step SiH3CH3* → CH3* + SiH3* on the (131) surface of C54-TiSi2 (a < b < c) with Si/Ti termination / optB88-vdW//rev-vdW-DF2 (remark: the same calculation in rev-vdW-DF2 missed its lab check; a lower path, on which other bonds change too, may exist) / energy barrier for the surface reaction from the adsorbed initial state 1.20 eV / transition-state energy referenced to the vapour-phase reactant 0.10 eV
SiHI(ads) → SiH(ads) + I(ads) on Si-terminated Mo5Si3(110) / rev-vdW-DF2 (remark: this method missed its lab check) / energy barrier for the surface reaction from the adsorbed initial state 0.26 eV
surface reaction CH3OH_ads → CH3O_ads + H_ads on Mo(110) with 7.1 × 10¹⁴ cm⁻² of preadsorbed CO, lateral cell area: 1.12 nm² / r²SCAN+rVV10//rev-vdW-DF2 (remark: the same calculation in rev-vdW-DF2 missed its lab check on clean surfaces' barriers; the barrier may be too high, as the path starts above the reactants' lowest state) / energy barrier for the surface reaction from the adsorbed initial state 0.56 eV / E_TS − E(separately adsorbed products) 1.78 eV / TS energy shift, covered minus clean surface, gas-referenced 0.00 eV
reaction Ni(EtCp)2* → Ni(cyclo[C(CHCH3)CHCHCHCH])(EtCp)* + H* on Al/Ni-terminated NiAl(110) precovered with 2.4 (EtCp) per nm², lateral cell area: 1.64 nm² / r²SCAN+rVV10//rev-vdW-DF2 (remark: the same calculation in rev-vdW-DF2 missed its lab check on clean surfaces' barriers; the barrier may be too high, as the path starts above the reactants' lowest state; the layer rearranges into a higher form than its reference, and a lower one may exist; the search may have missed a lower arrangement of the layer) / energy barrier for the surface reaction from the adsorbed initial state 1.58 eV / transition-state energy referenced to the vapour-phase reactant 0.62 eV / TS energy shift, covered minus clean surface, gas-referenced 0.53 eV
surface reaction Ru(chd)(CO)3* -> Ru(cyclo[CH2CHCHCHCHCH])(CO)3* + H* on the (0001) surface of Ru precovered with 3.8 CO per nm², 1.59 nm² cell, chd: 1,3-cyclohexadiene / r²SCAN+rVV10//rev-vdW-DF2 (remark: the same calculation in rev-vdW-DF2 missed its lab check on clean surfaces' barriers) / energy barrier for the surface reaction from the adsorbed initial state 1.16 eV / transition-state energy referenced to the vapour-phase reactant -3.27 eV
H loss from Si3H8* to give SiH3SiH2SiH2* and H* on the Si-terminated (110) facet of Mo3Si already carrying 14.8 F adatoms per nm², lateral cell area: 1.35 nm² / rev-vdW-DF2 (remark: this method missed its lab check on clean surfaces' barriers; the surface itself rearranges; the layer rearranges into a lower form than its reference; it may split as it lands; the layer has a lower arrangement that the search missed; counts from the reactant's rearranged layer; the top may be too high, as its layer is in a higher form than the reactant's; may include a further rebuilding of the surface) / energy barrier for the surface reaction from the adsorbed initial state 0.53 eV
CH3CH(CH3)OH* → CH3C(CH3)OH* + H* on Rh(111) precovered with 9.9 F/nm², lateral cell area: 1.01 nm² / optB88-vdW//rev-vdW-DF2 (remark: the same calculation in rev-vdW-DF2 missed its lab check on clean surfaces' barriers; the barrier may be too high, as the path starts above the reactants' lowest state; only an estimate, as no saddle converged) / energy barrier for the surface reaction from the adsorbed initial state 1.25 eV / TS energy shift, covered minus clean surface, gas-referenced -0.44 eV
the reaction CH3OH* → CH3* + OH* on Ir(111) precovered with 7.8 CO per nm², 1.03 nm² cell / RPBE//rev-vdW-DF2 (remark: the layer rearranges into a higher form than its reference, and a lower one may exist; a lower path, on which other bonds change too, may exist; the reactant is unbound in this method, so this means little) / energy barrier for the surface reaction from the adsorbed initial state 2.43 eV